- TiV2Al2 (P4/mbm, #127): r²SCAN Fermi-level DOS projected onto Ti 3d orbitals (per eV per Ti atom) 0.83, Fermi-level DOS projected onto V 3d orbitals (per eV per V atom) 0.90, Fermi-level DOS projected onto Al 3p orbitals (per eV per Al atom) 0.11
- Cu2MnTe4 (Imma, #74): r²SCAN Fermi-level DOS projected onto Cu 3d orbitals (per eV per Cu atom) 0.32, Fermi-level DOS projected onto Mn 3d orbitals (per eV per Mn atom) 0.40, Fermi-level DOS projected onto Te 5s orbitals (per eV per Te atom) 0.019, Fermi-level DOS projected onto Te 5p orbitals (per eV per Te atom) 0.76
- CuHgInTe3 (Cm, #8): r2SCAN+rVV10 Fermi-level DOS projected onto Cu 3d orbitals (per eV per Cu atom) 0.002, Fermi-level DOS projected onto Hg 5d orbitals (per eV per Hg atom) 0.00, Fermi-level DOS projected onto In 5s orbitals (per eV per In atom) 0.00, Fermi-level DOS projected onto In 5p orbitals (per eV per In atom) 0.00, Fermi-level DOS projected onto Te 5s orbitals (per eV per Te atom) 0.00, Fermi-level DOS projected onto Te 5p orbitals (per eV per Te atom) 0.002
- Ta2FePt6 (C2/m, #12): r²SCAN Fermi-level DOS projected onto Ta 5d orbitals (per eV per Ta atom) 0.48, Fermi-level DOS projected onto Fe 3d orbitals (per eV per Fe atom) 0.62, Fermi-level DOS projected onto Pt 5d orbitals (per eV per Pt atom) 0.25
- Ni5Sb2 (C2/m): r²SCAN Fermi-level DOS projected onto Ni 3d orbitals (per eV per Ni atom) 0.78, Fermi-level DOS projected onto Sb 5s orbitals (per eV per Sb atom) 0.071, Fermi-level DOS projected onto Sb 5p orbitals (per eV per Sb atom) 0.38
- Sr3Ir4Si4 (I-43m, #217): r²SCAN Fermi-level DOS projected onto Sr 4d orbitals (per eV per Sr atom) 0.38, Fermi-level DOS projected onto Ir 5d orbitals (per eV per Ir atom) 0.48, Fermi-level DOS projected onto Si 3p orbitals (per eV per Si atom) 0.33
- VTe2 (P-6m2, #187): r2SCAN+rVV10 Fermi-level DOS projected onto V 3d orbitals (per eV per V atom) 0.33, Fermi-level DOS projected onto Te 5s orbitals (per eV per Te atom) 0.002, Fermi-level DOS projected onto Te 5p orbitals (per eV per Te atom) 0.11
- Mg2Ag3Ga3 (Pmmm, #47): r²SCAN Fermi-level DOS projected onto Ag 4d orbitals (per eV per Ag atom) 0.056, Fermi-level DOS projected onto Ga 4s orbitals (per eV per Ga atom) 0.10, Fermi-level DOS projected onto Ga 4p orbitals (per eV per Ga atom) 0.43
- Cu6AlGe (Pmm2, #25): r²SCAN Fermi-level DOS projected onto Cu 3d orbitals (per eV per Cu atom) 0.10, Fermi-level DOS projected onto Al 3p orbitals (per eV per Al atom) 0.44, Fermi-level DOS projected onto Ge 4s orbitals (per eV per Ge atom) 0.082, Fermi-level DOS projected onto Ge 4p orbitals (per eV per Ge atom) 0.41
- Ba2Pd5Ga3 (Ibam, #72): r²SCAN Fermi-level DOS projected onto Ba 5d orbitals (per eV per Ba atom) 0.37, Fermi-level DOS projected onto Pd 4d orbitals (per eV per Pd atom) 0.19, Fermi-level DOS projected onto Ga 4s orbitals (per eV per Ga atom) 0.056, Fermi-level DOS projected onto Ga 4p orbitals (per eV per Ga atom) 0.47
- Y3Ni3Zn8 (Immm, #71): r²SCAN Fermi-level DOS projected onto Y 4d orbitals (per eV per Y atom) 0.81, Fermi-level DOS projected onto Ni 3d orbitals (per eV per Ni atom) 0.47, Fermi-level DOS projected onto Zn 3d orbitals (per eV per Zn atom) 0.011
- CaScGe2 (Amm2): r²SCAN Fermi-level DOS projected onto Ca 3d orbitals (per eV per Ca atom) 0.45, Fermi-level DOS projected onto Sc 3d orbitals (per eV per Sc atom) 1.11, Fermi-level DOS projected onto Ge 4s orbitals (per eV per Ge atom) 0.013, Fermi-level DOS projected onto Ge 4p orbitals (per eV per Ge atom) 0.27
- Ti5AuZn6 (Immm, #71): r²SCAN Fermi-level DOS projected onto Ti 3d orbitals (per eV per Ti atom) 0.69, Fermi-level DOS projected onto Au 5d orbitals (per eV per Au atom) 0.097, Fermi-level DOS projected onto Zn 3d orbitals (per eV per Zn atom) 0.010
- ThNb3O9 (P2_1/m, #11): r²SCAN Fermi-level DOS projected onto Th 6d orbitals (per eV per Th atom) 0.012, Fermi-level DOS projected onto Th 5f orbitals (per eV per Th atom) 0.022, Fermi-level DOS projected onto Nb 4d orbitals (per eV per Nb atom) 0.38, Fermi-level DOS projected onto O 2p orbitals (per eV per O atom) 0.015
- YAg2SnS4 (P2/m, #10): r²SCAN Fermi-level DOS projected onto Ag 4d orbitals (per eV per Ag atom) 0.042, Fermi-level DOS projected onto Y 4d orbitals (per eV per Y atom) 0.11, Fermi-level DOS projected onto Sn 5s orbitals (per eV per Sn atom) 0.35, Fermi-level DOS projected onto Sn 5p orbitals (per eV per Sn atom) 0.042, Fermi-level DOS projected onto S 3p orbitals (per eV per S atom) 0.15
- La3Cu4As4O2 (I4/mmm, #139): r²SCAN Fermi-level DOS projected onto La 5d orbitals (per eV per La atom) 0.092, Fermi-level DOS projected onto La 4f orbitals (per eV per La atom) 0.064, Fermi-level DOS projected onto Cu 3d orbitals (per eV per Cu atom) 0.15, Fermi-level DOS projected onto As 4s orbitals (per eV per As atom) 0.013, Fermi-level DOS projected onto As 4p orbitals (per eV per As atom) 0.41, Fermi-level DOS projected onto O 2p orbitals (per eV per O atom) 0.025
- Sr2Rh3Ga5 (Ibam): r²SCAN Fermi-level DOS projected onto Sr 4d orbitals (per eV per Sr atom) 0.40, Fermi-level DOS projected onto Rh 4d orbitals (per eV per Rh atom) 0.49, Fermi-level DOS projected onto Ga 4s orbitals (per eV per Ga atom) 0.045, Fermi-level DOS projected onto Ga 4p orbitals (per eV per Ga atom) 0.45
- SiTe (P-3m1, #164): r2SCAN+rVV10 Fermi-level DOS projected onto Si 3p orbitals (per eV per Si atom) 0.077, Fermi-level DOS projected onto Te 5s orbitals (per eV per Te atom) 0.005, Fermi-level DOS projected onto Te 5p orbitals (per eV per Te atom) 0.053
- Sr3Ga2GeSi (Imm2, #44): r²SCAN Fermi-level DOS projected onto Sr 4d orbitals (per eV per Sr atom) 0.34, Fermi-level DOS projected onto Ga 4s orbitals (per eV per Ga atom) 0.038, Fermi-level DOS projected onto Ga 4p orbitals (per eV per Ga atom) 0.20, Fermi-level DOS projected onto Ge 4s orbitals (per eV per Ge atom) 0.002, Fermi-level DOS projected onto Ge 4p orbitals (per eV per Ge atom) 0.14, Fermi-level DOS projected onto Si 3p orbitals (per eV per Si atom) 0.14
- CaCu4Al2 (I4/mmm, #139): r²SCAN Fermi-level DOS projected onto Ca 3d orbitals (per eV per Ca atom) 0.39, Fermi-level DOS projected onto Cu 3d orbitals (per eV per Cu atom) 0.076, Fermi-level DOS projected onto Al 3p orbitals (per eV per Al atom) 0.35
- Mn2CoSn (Imm2, #44): r²SCAN Fermi-level DOS projected onto Mn 3d orbitals (per eV per Mn atom) 0.52, Fermi-level DOS projected onto Co 3d orbitals (per eV per Co atom) 0.51, Fermi-level DOS projected onto Sn 5s orbitals (per eV per Sn atom) 0.052, Fermi-level DOS projected onto Sn 5p orbitals (per eV per Sn atom) 0.24
- V6Cr5Ga (Immm, #71): r²SCAN Fermi-level DOS projected onto V 3d orbitals (per eV per V atom) 1.01, Fermi-level DOS projected onto Cr 3d orbitals (per eV per Cr atom) 0.54, Fermi-level DOS projected onto Ga 4s orbitals (per eV per Ga atom) 0.046, Fermi-level DOS projected onto Ga 4p orbitals (per eV per Ga atom) 0.28
- LiCaPt2Si2 (P-3m1, #164): r²SCAN Fermi-level DOS projected onto Ca 3d orbitals (per eV per Ca atom) 0.28, Fermi-level DOS projected onto Pt 5d orbitals (per eV per Pt atom) 0.25, Fermi-level DOS projected onto Si 3p orbitals (per eV per Si atom) 0.49
- V3CoIr6 (P2_1/m, #11): r²SCAN Fermi-level DOS projected onto V 3d orbitals (per eV per V atom) 0.67, Fermi-level DOS projected onto Co 3d orbitals (per eV per Co atom) 0.82, Fermi-level DOS projected onto Ir 5d orbitals (per eV per Ir atom) 0.37
- RhGaGe (F-43m): r²SCAN Fermi-level DOS projected onto Rh 4d orbitals (per eV per Rh atom) 0.63, Fermi-level DOS projected onto Ga 4s orbitals (per eV per Ga atom) 0.12, Fermi-level DOS projected onto Ga 4p orbitals (per eV per Ga atom) 0.30, Fermi-level DOS projected onto Ge 4s orbitals (per eV per Ge atom) 0.14, Fermi-level DOS projected onto Ge 4p orbitals (per eV per Ge atom) 0.41
- Hf4ZrMo (C2/m, #12): r²SCAN Fermi-level DOS projected onto Hf 5d orbitals (per eV per Hf atom) 0.99, Fermi-level DOS projected onto Zr 4d orbitals (per eV per Zr atom) 1.13, Fermi-level DOS projected onto Mo 4d orbitals (per eV per Mo atom) 0.57
- La4CSe2S (P2/m, #10): r2SCAN+rVV10 Fermi-level DOS projected onto La 5d orbitals (per eV per La atom) 0.51, Fermi-level DOS projected onto La 4f orbitals (per eV per La atom) 0.075, Fermi-level DOS projected onto C 2p orbitals (per eV per C atom) 0.095, Fermi-level DOS projected onto Se 4p orbitals (per eV per Se atom) 0.062, Fermi-level DOS projected onto S 3p orbitals (per eV per S atom) 0.033
- Ta4InC2S (P-6m2, #187): r²SCAN Fermi-level DOS projected onto Ta 5d orbitals (per eV per Ta atom) 0.50, Fermi-level DOS projected onto In 5s orbitals (per eV per In atom) 0.056, Fermi-level DOS projected onto In 5p orbitals (per eV per In atom) 0.13, Fermi-level DOS projected onto C 2p orbitals (per eV per C atom) 0.079, Fermi-level DOS projected onto S 3p orbitals (per eV per S atom) 0.086
- CoNi3 (I4/mmm, #139): r²SCAN Fermi-level DOS projected onto Co 3d orbitals (per eV per Co atom) 1.22, Fermi-level DOS projected onto Ni 3d orbitals (per eV per Ni atom) 1.03
- Ag2SnSe2 (R-3m, #166): r²SCAN Fermi-level DOS projected onto Ag 4d orbitals (per eV per Ag atom) 0.018, Fermi-level DOS projected onto Sn 5s orbitals (per eV per Sn atom) 0.064, Fermi-level DOS projected onto Sn 5p orbitals (per eV per Sn atom) 0.058, Fermi-level DOS projected onto Se 4p orbitals (per eV per Se atom) 0.11
- SrRh2Si2 (Fddd, #70): r²SCAN Fermi-level DOS projected onto Sr 4d orbitals (per eV per Sr atom) 0.26, Fermi-level DOS projected onto Rh 4d orbitals (per eV per Rh atom) 0.32, Fermi-level DOS projected onto Si 3p orbitals (per eV per Si atom) 0.28
- Ce2Ru2Al (Cmce, #64): r²SCAN Fermi-level DOS projected onto Ce 5d orbitals (per eV per Ce atom) 0.64, Fermi-level DOS projected onto Ce 4f orbitals (per eV per Ce atom) 1.50, Fermi-level DOS projected onto Ru 4d orbitals (per eV per Ru atom) 0.30, Fermi-level DOS projected onto Al 3p orbitals (per eV per Al atom) 0.51